crystal, symmetry, case, functional, DOS within ~0.2 eV of EF [states/eV per atom]
Mg2La3Au3Sn, Amm2, "(010) facet, 6.5 Å film", DFT-r2SCAN, 0.942
BaNiSi, Cmce, "(001) surface, 7.5 Å film", BEEF-vdW, 0.820